Simulation summary

At the CHGNet 0.3.0 (machine-learned potential) level, the (001) surface of alpha-PbO2-type SnO2 (Pbcn) (5.3 Å film) shows a specific surface energy of 0.97 J m-2. At the DFT (PBE) level, an Y3AlN4(11-20) slab (R-3m) (8.3 Å slab) (remark: doubtful: it includes the strain energy of another functional's geometry) shows a specific surface energy of 1.88 J m-2. At the CHGNet 0.3.0 (machine-learned potential) level, a hafnium oxysulfide(001) slab (P213) (8.4 Å slab) shows a specific surface energy of 0.83 J m-2. At the bond-order (force field) level, a hexagonal cadmium telluride(11-20) slab (6.9 Å slab) (remark: doubtful: this method may have relaxed the cell to another structure than the given one) shows a specific surface energy of 0.57 J m-2. According to WC, a CoAg(11-20) slab (P-6m2) (9.3 Å slab) (remark: doubtful: it includes the strain energy of another functional's geometry) has a specific surface energy of 1.29 J m-2. At the PW91 level, a ZrNb2(010) slab (Fmmm) (4.9 Å slab) (remark: doubtful: it includes the strain energy of another functional's geometry) shows a specific surface energy of 1.71 J m-2. At the PET-MAD-S 1.6+D3(BJ) (machine-learned potential) level, a B20 RuGe(001) slab (P213) (9.6 Å slab) shows a specific surface energy of 2.27 J m-2. According to PBEsol+D3, a MgCdZn2O4(010) slab (Amm2) (11.8 Å slab) (remark: doubtful: it includes the strain energy of another functional's geometry) has a specific surface energy of 2.65 J m-2. At the MACE-MPA-0 (machine-learned potential) level, a GaAlAsSb(11-20) slab (P3m1) (6.2 Å slab) shows a specific surface energy of 0.42 J m-2. At the PBE+D3(BJ) level, the (11-20) surface of CuPt-ordered In2SbAs (R3m) (9.1 Å film) (remark: doubtful: it includes the strain energy of another functional's geometry) shows a specific surface energy of 0.54 J m-2. When Fe (δ, Im-3m) is measured, the mean surface energy is 2.08 J/m² (solid at melting point). At the MEAM (force field) level, an iron(111) slab (Fm-3m) (3.9 Å slab) shows a specific surface energy of 2.06 J m-2. At the SevenNet-0 (machine-learned potential) level, a SnSi3CGe3(010) slab (Cm) (9.6 Å slab) shows a specific surface energy of 0.67 J m-2. At the PET-OMat-S (machine-learned potential) level, the (11-20) surface of CoNiGe2Si2 (R-3m) (5.8 Å film) shows a specific surface energy of 1.19 J m-2. At the r2SCAN+rVV10 level, the (010) surface of ZnSnAsP (Cc) (8.1 Å film) shows a specific surface energy of 0.85 J m-2. According to DFT (PBE), a MoGeSi(100) slab (I4mm) (4.9 Å slab) has a specific surface energy of 2.10 J m-2. At the DFT (PBEsol) level, a γ-TiCu(100) slab (P4/nmm) (9.4 Å slab) shows a specific surface energy of 2.54 J m-2.